DFT results

harmonic transition-state theory on r²SCAN+rVV10//rev-vdW-DF2 run on the reaction N2H4* → 2 NH2* on Ru(0001) precovered with 5.9 CH3 per nm², 1.02 nm² cell (remark: the same calculation in rev-vdW-DF2 missed its lab check on clean surfaces' barriers) finished: log10(k_1/s⁻¹), forward step, T = 200 °C = 10.0, log10(k_1/s⁻¹), forward step, T = 300 °C = 10.5, log10(k_1/s⁻¹), forward step, T = 400 °C = 10.9, log10 of the backward rate constant in site⁻¹ s⁻¹ at 300 °C and unit coverages = -4.6
harmonic transition-state theory on r²SCAN+rVV10//rev-vdW-DF2 run on reaction MoH2Cp2* → MoH2(Cp)* + (Cp)* on Mo(110) precovered with 1.1 (Cp) per nm², slab cell with a surface area of 1.75 nm² (remark: the same calculation in rev-vdW-DF2 missed its lab check on clean surfaces' barriers; an adsorbate's ring lies on the surface, and has nearly left its metal; it may split as it lands; may be too fast, as any rise to the separated fragments isn't counted) finished: log10(k_1/s⁻¹), forward step, T = 200 °C = 10.6, log10(k_1/s⁻¹), forward step, T = 300 °C = 11.0, log10(k_1/s⁻¹), forward step, T = 400 °C = 11.3
harmonic transition-state theory on rev-vdW-DF2 run on reaction Ir(hfac)(CO)2* → Ir(CO)2* + hfac* on Ir(211) precovered with 7.7 CO per nm², 1.82 nm² cell, hfac: hexafluoroacetylacetonate (remark: this method missed its lab check on clean surfaces' barriers; it may split as it lands; only an estimate, as no saddle converged; may be too fast, as any rise to the separated fragments isn't counted) finished: log10(k_1/s⁻¹), forward step, T = 200 °C = 9.0, log10(k_1/s⁻¹), forward step, T = 300 °C = 9.8, log10(k_1/s⁻¹), forward step, T = 400 °C = 10.3
harmonic transition-state theory on optB88-vdW//rev-vdW-DF2 run on AlI(ads) → Al(ads) + I(ads) on Ni2Al3(10-11) (Al termination) (remark: the same calculation in rev-vdW-DF2 missed its lab check on barriers) finished: log10(k_1/s⁻¹), forward step, T = 200 °C = 10.6, log10(k_1/s⁻¹), forward step, T = 300 °C = 10.9, log10(k_1/s⁻¹), forward step, T = 400 °C = 11.2, log10 of the backward rate constant in site⁻¹ s⁻¹ at 300 °C and unit coverages = 6.9, log10 γ at 300 °C, γ = reaction probability per gas-surface collision = 0.0
harmonic transition-state theory on rev-vdW-DF2 run on bond-breaking step HCOOH* → CHOH* + oxygen adatom on rhodium (111) with a preadsorbed PF3 density of 3.0 nm⁻², slab cell with a surface area of 1.01 nm² (remark: this method missed its lab check on clean surfaces' barriers; the barrier may be too high, as the path starts above the reactants' lowest state) finished: log10(k_1/s⁻¹), forward step, T = 200 °C = 1.4, log10(k_1/s⁻¹), forward step, T = 300 °C = 3.3, log10(k_1/s⁻¹), forward step, T = 400 °C = 4.6
harmonic transition-state theory on rev-vdW-DF2 run on reaction RhCl(CO)2* → RhCl(CO)* + CO* on Si-terminated MnP-type RhSi(011) (axes b < a < c) precovered with 7.6 CH3 per nm², slab cell with a surface area of 1.58 nm² (remark: this method missed its lab check on clean surfaces' barriers; the surface itself rearranges; the layer rearranges into a higher form than its reference, and a lower one may exist; the search may have missed a lower arrangement of the layer; the barrier may be far too high, as the top wasn't joined to the reactant; no saddle, as the path falls straight to the products; may be too fast, as any rise to the separated fragments isn't counted) finished: log10(k_1/s⁻¹), forward step, T = 200 °C = 8.8, log10(k_1/s⁻¹), forward step, T = 300 °C = 9.6, log10(k_1/s⁻¹), forward step, T = 400 °C = 10.2
harmonic transition-state theory on RPBE//rev-vdW-DF2 run on WO2Cl2* → WO2Cl* + Cl* on tetragonal WSi2(112), Si-terminated, 4.0 N(CH3)2 nm⁻² precoverage, slab cell with a surface area of 1.24 nm² (remark: the surface itself rearranges; the layer rearranges into a higher form than its reference, and a lower one may exist; the saddle has no imaginary mode on a rigid slab; may be too fast, as any rise to the separated fragments isn't counted; the reactant is unbound in this method, so this means little) finished: log10(k_1/s⁻¹), forward step, T = 200 °C = 6.0, log10(k_1/s⁻¹), forward step, T = 300 °C = 7.1, log10(k_1/s⁻¹), forward step, T = 400 °C = 7.9
harmonic transition-state theory on RPBE//rev-vdW-DF2 run on step ZrI2* + H* -> ZrI* + HI* over Al-terminated D0₂₃ ZrAl3(110) (remark: the path's real top is probably higher; only an estimate, as no saddle converged) finished: lg(k_f/s⁻¹) at 200 °C, site-normalised, unit coverages = -5.5, lg(k_f/s⁻¹) at 300 °C, site-normalised, unit coverages = -2.1, lg(k_f/s⁻¹) at 400 °C, site-normalised, unit coverages = 0.2, log10 of the backward rate constant in site⁻¹ s⁻¹ at 300 °C and unit coverages = 12.7
harmonic transition-state theory on optB88-vdW//rev-vdW-DF2 run on the reaction CH2CCH* → CH2* + CHC* on Hf/N-terminated HfN(100) (remark: the same calculation in rev-vdW-DF2 missed its lab check on barriers) finished: log10(k_1/s⁻¹), forward step, T = 200 °C = 0.0, log10(k_1/s⁻¹), forward step, T = 300 °C = 2.2, log10(k_1/s⁻¹), forward step, T = 400 °C = 3.7, log10 of the backward rate constant in site⁻¹ s⁻¹ at 300 °C and unit coverages = 8.5
harmonic transition-state theory on rev-vdW-DF2 run on the reaction Ni(EtCp)2* → Ni(EtCp)* + (EtCp)* on Al/Ni-terminated NiAl(110) precovered with 2.4 (EtCp) per nm², 1.64 nm² cell (remark: this method missed its lab check on clean surfaces' barriers; the layer rearranges into a higher form than its reference, and a lower one may exist; the search may have missed a lower arrangement of the layer; DFT didn't follow the whole path; the saddle is mainly another motion than the bond's breaking; may be too fast, as any rise to the separated fragments isn't counted) finished: log10(k_1/s⁻¹), forward step, T = 200 °C = -12.4, log10(k_1/s⁻¹), forward step, T = 300 °C = -8.2, log10(k_1/s⁻¹), forward step, T = 400 °C = -5.3, log10(s_r) at 300 °C, with s_r the reactive sticking coefficient without blocking by the layer = -19.9
harmonic transition-state theory on rev-vdW-DF2 run on formation of cyclo[C(CCH3)CHCHCHCH]* and H* from cyclo[C(CHCH3)CHCHCHCH]* on the CoSi2(110) facet with Co/Si termination (remark: this method missed its lab check on barriers) finished: log10(k_1/s⁻¹), forward step, T = 200 °C = 3.7, log10(k_1/s⁻¹), forward step, T = 300 °C = 5.6, log10(k_1/s⁻¹), forward step, T = 400 °C = 6.9, log10 γ at 300 °C, γ = reaction probability per gas-surface collision = 0.0
harmonic transition-state theory on RPBE//rev-vdW-DF2 run on BF* + H* → HF* + B* on Pt(111) (remark: the saddle is only one stage's, and another may be higher; DFT didn't follow the whole path) finished: lg(k_f/s⁻¹) at 200 °C, site-normalised, unit coverages = -12.7, lg(k_f/s⁻¹) at 300 °C, site-normalised, unit coverages = -8.2, lg(k_f/s⁻¹) at 400 °C, site-normalised, unit coverages = -5.1, log10 of the backward rate constant in site⁻¹ s⁻¹ at 300 °C and unit coverages = 8.4
harmonic transition-state theory on r²SCAN+rVV10//rev-vdW-DF2 run on reaction Ta((CH3)3CN)(N(CH3)2)3(NH3)* → Ta((CH3)3CN)(N(CH3)2)3(NH2)* + H* on N-terminated ε-TaN(10-11) (remark: the same calculation in rev-vdW-DF2 missed its lab check on barriers; a pose with a barely broken bond is lower; further bonds break past the saddle) finished: log10(k_1/s⁻¹), forward step, T = 200 °C = 10.6, log10(k_1/s⁻¹), forward step, T = 300 °C = 11.1, log10(k_1/s⁻¹), forward step, T = 400 °C = 11.4
harmonic transition-state theory on r²SCAN+rVV10//rev-vdW-DF2 run on CH2C(CH2)NH* dissociating to CH2C(CH2)N* + H* on Al/Cu-terminated η2-CuAl(001) (b < c < a) (remark: the same calculation in rev-vdW-DF2 missed its lab check on barriers) finished: log10(k_1/s⁻¹), forward step, T = 200 °C = -4.0, log10(k_1/s⁻¹), forward step, T = 300 °C = -0.9, log10(k_1/s⁻¹), forward step, T = 400 °C = 1.2, log10 of the backward rate constant in site⁻¹ s⁻¹ at 300 °C and unit coverages = 1.8
harmonic transition-state theory on RPBE//rev-vdW-DF2 run on the reaction SiH2Cl2* → SiHCl2* + H* on Co/Si-terminated CoSi(100) precovered with 2.6 acac per nm², 1.56 nm² cell, acac: acetylacetonate (remark: it may split as it lands; the reactant is unbound in this method, so this means little) finished: log10(k_1/s⁻¹), forward step, T = 200 °C = 0.5, log10(k_1/s⁻¹), forward step, T = 300 °C = 2.4, log10(k_1/s⁻¹), forward step, T = 400 °C = 3.8
harmonic transition-state theory on RPBE//rev-vdW-DF2 run on reaction Si2Cl6* → SiCl2SiCl3* + Cl* on Si-terminated PtSi(011) (axes b < a < c) precovered with 5.7 Cl per nm², slab cell with a surface area of 1.58 nm² (remark: the surface itself rearranges; DFT didn't follow the whole path; may be too fast, as any rise to the separated fragments isn't counted; the reactant is unbound in this method, so this means little) finished: log10(k_1/s⁻¹), forward step, T = 200 °C = -25.2, log10(k_1/s⁻¹), forward step, T = 300 °C = -18.8, log10(k_1/s⁻¹), forward step, T = 400 °C = -14.2
harmonic transition-state theory on RPBE//rev-vdW-DF2 run on the reaction SiH3CH3* → SiH2CH3* + H* on Si-terminated tetragonal MoSi2(112) precovered with 12.1 O per nm², 1.24 nm² cell (remark: the surface itself rearranges; the layer has a lower arrangement that the search missed; may include a further rebuilding of the surface) finished: log10(k_1/s⁻¹), forward step, T = 200 °C = -2.7, log10(k_1/s⁻¹), forward step, T = 300 °C = 0.0, log10(k_1/s⁻¹), forward step, T = 400 °C = 1.9, log10 of the backward rate constant in site⁻¹ s⁻¹ at 300 °C and unit coverages = 1.3
harmonic transition-state theory on RPBE//rev-vdW-DF2 run on CH2CCHC(ads) → CHCCHC(ads) + H(ads) on Al/Cu-terminated θ-CuAl2(101) (remark: the surface itself rearranges) finished: log10(k_1/s⁻¹), forward step, T = 200 °C = -3.5, log10(k_1/s⁻¹), forward step, T = 300 °C = -0.7, log10(k_1/s⁻¹), forward step, T = 400 °C = 1.4, log10 of the backward rate constant in site⁻¹ s⁻¹ at 300 °C and unit coverages = 5.0
harmonic transition-state theory on rev-vdW-DF2 run on reaction AlH(Me-amd)* → Al(Me-amd)* + H* on Al/Ru-terminated RuAl(110), Me-amd: N,N'-dimethylacetamidinate (remark: this method missed its lab check on barriers) finished: log10(k_1/s⁻¹), forward step, T = 200 °C = 11.5, log10(k_1/s⁻¹), forward step, T = 300 °C = 11.8, log10(k_1/s⁻¹), forward step, T = 400 °C = 12.1